Calculated properties

Compound & Symmetry & System & Theory & Remark & Result \\
\hline
ordered Hf0.5Zr0.5O2 & Pc, No. 7 & Rh_Hf center, spin magnetic moments of 1 and 0 μB in charge states -2 and -3, respectively, metastable in charge state -2 & HSE06 hybrid DFT & the host also self-traps holes; such energies were too low in their lab check & classical (Franck-Condon) emission energy for radiative hole capture at charge -3 2.46 eV; E_opt (vertical), hole photoionization to the valence band from charge -2 4.80 eV \\
cassiterite (SnO2) & - & Cu_Sn center, overall spin moment 2 μB when the defect charge is -1, 1 μB when it is -2 & HISS & such values missed their lab check & vertical PL energy, conduction band electron captured by the defect at q = -1 0.46 eV; vertical photoionization energy for electron emission from charge state -2 2.36 eV; classical (Franck-Condon) emission energy for radiative hole capture at charge -2 1.69 eV; E_opt (vertical), hole photoionization to the valence band from charge -1 3.59 eV \\
monoclinic ZrO2 & P21/c, No. 14 & C_i center, overall spin moment 0 μB when the defect charge is +2, 1 μB when it is +1 & r2SCAN meta-GGA & one charge is never the lowest (negative U); such energies were too low in their lab check & vertical PL energy, conduction band electron captured by the defect at q = +2 0.21 eV; vertical photoionization energy for electron emission from charge state +1 2.83 eV \\
anatase TiO2 & - & Co_Ti center, spin magnetic moments of 3 and 4 μB in charge states 0 and -1, respectively, metastable in charge state 0 & DD-r²SCAN & the same atoms are lower as another defect; a lower electronic state was found; such values missed their lab check & vertical PL energy, conduction band electron captured by the defect at q = 0 1.84 eV; vertical photoionization energy for electron emission from charge state -1 3.88 eV \\
wurtzite AlN & P63mc, No. 186 & Co_Al center, overall spin moment 4 μB when the defect charge is 0, 3 μB when it is -1 & r2SCAN meta-GGA & such energies were too low in their lab check & vertical PL energy, conduction band electron captured by the defect at q = 0 2.46 eV; vertical photoionization energy for electron emission from charge state -1 3.63 eV; classical (Franck-Condon) emission energy for radiative hole capture at charge -1 1.28 eV; E_opt (vertical), hole photoionization to the valence band from charge 0 2.45 eV \\
low quartz (SiO2) & - & Vac_O–C_O, spin magnetic moments of 1 and 0 μB in charge states +3 and +2, respectively, metastable in charge state +2 & HSE06 hybrid DFT & one charge is never the lowest (negative U); the pair isn't bound at some charges; an unsure charge correction; such energies were too low in their lab check & vertical PL energy, conduction band electron captured by the defect at q = +3 3.43 eV; E_opt (vertical), hole photoionization to the valence band from charge +3 4.40 eV \\
HfSiO4 & I41/amd, No. 141 & Mn_Hf center, overall spin moment 4 μB when the defect charge is -1, 5 μB when it is -2 & DD-r²SCAN & such values missed their lab check & vertical PL energy, conduction band electron captured by the defect at q = -1 3.67 eV; vertical photoionization energy for electron emission from charge state -2 6.47 eV; classical (Franck-Condon) emission energy for radiative hole capture at charge -2 2.11 eV; E_opt (vertical), hole photoionization to the valence band from charge -1 4.91 eV \\
tetragonal SrTiO3 & I4/mcm, No. 140 & Ni_Ti center, overall spin moment 0 μB when the defect charge is 0, 1 μB when it is -1 & DD-r²SCAN & one charge is never the lowest (negative U); depends on the cell's size; may include a distortion of the host itself; such values missed their lab check & vertical PL energy, conduction band electron captured by the defect at q = 0 1.43 eV; E_opt (vertical), hole photoionization to the valence band from charge 0 2.32 eV \\
corundum (Al2O3) & - & Vac_O–C_O, spin magnetic moments of 1 and 0 μB in charge states -1 and -2, respectively, metastable in charge state -2 & HSE06 hybrid DFT & such energies were too low in their lab check & vertical PL energy, conduction band electron captured by the defect at q = -1 1.27 eV; vertical photoionization energy for electron emission from charge state -2 3.91 eV; classical (Franck-Condon) emission energy for radiative hole capture at charge -2 4.20 eV; E_opt (vertical), hole photoionization to the valence band from charge -1 6.84 eV \\
β-Si3N4 & P63/m, No. 176 & Si_N–Al_Si, N site in a shell of 3 Si, mean radius 1.73 Å, charge states 0 and -1 with net moments of 0 μB and 1 μB respectively, the -1 state being metastable & DD-r²SCAN & one charge is never the lowest (negative U); the pair isn't bound at some charges; such values missed their lab check & vertical PL energy, conduction band electron captured by the defect at q = 0 0.70 eV; vertical photoionization energy for electron emission from charge state -1 3.45 eV; classical (Franck-Condon) emission energy for radiative hole capture at charge -1 3.50 eV; E_opt (vertical), hole photoionization to the valence band from charge 0 6.25 eV \\
monoclinic Ga2O3 & - & Vac_O–Zr_Ga, Ga site with 6 O neighbours at a mean 2.00 Å and O site with 3 Ga neighbours at a mean 1.87 Å, magnetic moment 1 μ_B at q = +2 and 0 μ_B at q = +1, metastable configuration at q = +2 & HISS & one charge is never the lowest (negative U); the pair isn't bound at some charges; the host also self-traps holes; such values missed their lab check & classical (Franck-Condon) emission energy for radiative hole capture at charge +1 0.74 eV; E_opt (vertical), hole photoionization to the valence band from charge +2 3.84 eV \\
diamond-cubic Ge & Fd-3m & B on Ge's site next to a vacancy of Ge, net spin 0 μB at charge -1 and 1 μB at charge -2 & HISS & the spin is unsure; the pair isn't bound at some charges; such values missed their lab check & vertical PL energy, conduction band electron captured by the defect at q = -1 0.39 eV; vertical photoionization energy for electron emission from charge state -2 0.61 eV; classical (Franck-Condon) emission energy for radiative hole capture at charge -2 0.46 eV; E_opt (vertical), hole photoionization to the valence band from charge -1 0.67 eV \\
4H-SiC & P63mc & Sc on Si's site next to a vacancy of C, on the hexagonal site of C and the quasi-cubic site of Si, net spin 0 μB at charge +1 and 1 μB at charge 0 & HISS & such values missed their lab check & vertical PL energy, conduction band electron captured by the defect at q = +1 1.32 eV; vertical photoionization energy for electron emission from charge state 0 2.41 eV; classical (Franck-Condon) emission energy for radiative hole capture at charge 0 1.27 eV; E_opt (vertical), hole photoionization to the valence band from charge +1 2.36 eV \\
InGaZnO4 & P2/m, No. 10 & Zn_Ga–N_O, ordered cation arrangement, at the O site with 2 Ga and 2 Zn nearest neighbours, mean distance 1.99 Å, net magnetization 2 μB in charge state +2 and 1 μB in charge state +1, metastable structure in charge state +2 & HSE06 hybrid DFT & one charge is never the lowest (negative U); such energies were too low in their lab check & vertical PL energy, conduction band electron captured by the defect at q = +2 0.47 eV; E_opt (vertical), hole photoionization to the valence band from charge +2 2.55 eV \\
diamond cubic Si & Fd-3m & As on Si's site next to interstitial Ni, net spin 0 μB at charge +1 and 1 μB at charge 0 & r2SCAN meta-GGA & the pair isn't bound at some charges; depends on the cell's size; such energies were too low in their lab check & classical (Franck-Condon) emission energy for radiative hole capture at charge 0 0.72 eV; E_opt (vertical), hole photoionization to the valence band from charge +1 0.75 eV \\
A-La2O3 & - & N_O center, spin magnetic moments of 0 and 1 μB in charge states +1 and 0, respectively, metastable in charge state +1 & DD-r²SCAN & one charge is never the lowest (negative U); a lower electronic state was found; such values missed their lab check & vertical PL energy, conduction band electron captured by the defect at q = +1 0.11 eV \\
bixbyite Y2O3 & - & Ni_Y center, Y site in a shell of 6 O, mean radius 2.28 Å, charge states -2 and -3 with net moments of 1 μB and 0 μB respectively, the -2 state being metastable & HISS & it has rearranged away from the named sites; a lower electronic state was found; the host also self-traps holes; such values missed their lab check & classical (Franck-Condon) emission energy for radiative hole capture at charge -3 4.90 eV \\
m-HfO2 & - & Si_Hf–C_O, O site with 3 Hf ligands, mean bond length 2.08 Å, net spin moment 1 μB when the charge is +3 and 0 μB when it is +2 & HSE06 hybrid DFT & it has rearranged away from the named sites; the host also self-traps holes; such energies were too low in their lab check & classical (Franck-Condon) emission energy for radiative hole capture at charge +2 1.20 eV; E_opt (vertical), hole photoionization to the valence band from charge +3 4.05 eV \\
wurtzite GaN & P63mc & Ca on Ga's site next to a vacancy of Ga, net spin 2 μB at charge -2 and 1 μB at charge -3 & r2SCAN meta-GGA & one charge is never the lowest (negative U); the pair isn't bound at some charges; such energies were too low in their lab check & vertical PL energy, conduction band electron captured by the defect at q = -2 0.35 eV; vertical photoionization energy for electron emission from charge state -3 1.12 eV; classical (Franck-Condon) emission energy for radiative hole capture at charge -3 1.25 eV; E_opt (vertical), hole photoionization to the valence band from charge -2 2.01 eV \\
rutile GeO2 & P42/mnm & Mo on Ge's site, net spin 0 μB at charge +2 and 1 μB at charge +1 & r2SCAN meta-GGA & such energies were too low in their lab check & vertical PL energy, conduction band electron captured by the defect at q = +2 1.51 eV; E_opt (vertical), hole photoionization to the valence band from charge +2 1.00 eV \\
ZB InP & - & Ni_In center, overall spin moment 3 μB when the defect charge is 0, 2 μB when it is -1 & r2SCAN meta-GGA & such energies were too low in their lab check & vertical PL energy, conduction band electron captured by the defect at q = 0 0.51 eV; vertical photoionization energy for electron emission from charge state -1 0.78 eV; classical (Franck-Condon) emission energy for radiative hole capture at charge -1 0.25 eV; E_opt (vertical), hole photoionization to the valence band from charge 0 0.52 eV \\
zinc-blende AlAs & F-43m, No. 216 & Al_As center, overall spin moment 2 μB when the defect charge is +2, 3 μB when it is +1 & HSE06 hybrid DFT & one charge is never the lowest (negative U); such energies were too low in their lab check & vertical PL energy, conduction band electron captured by the defect at q = +2 1.18 eV; E_opt (vertical), hole photoionization to the valence band from charge +2 0.91 eV \\
cubic Sc2O3 & Ia-3, No. 206 & Vac_Sc center, Sc site with 6 O ligands, mean bond length 2.12 Å, net spin moment 0 μB when the charge is +1 and 1 μB when it is 0 & r2SCAN meta-GGA & the spin is unsure; may be a broken-symmetry spin state; such energies were too low in their lab check & vertical PL energy, conduction band electron captured by the defect at q = +1 3.32 eV; E_opt (vertical), hole photoionization to the valence band from charge +1 1.11 eV \\
zinc-blende CdTe & F-43m, No. 216 & Ge_Cd center, overall spin moment 0 μB when the defect charge is +2, 1 μB when it is +1 & HISS & such values missed their lab check & vertical PL energy, conduction band electron captured by the defect at q = +2 0.71 eV; vertical photoionization energy for electron emission from charge state +1 1.57 eV; classical (Franck-Condon) emission energy for radiative hole capture at charge +1 0.28 eV; E_opt (vertical), hole photoionization to the valence band from charge +2 1.14 eV \\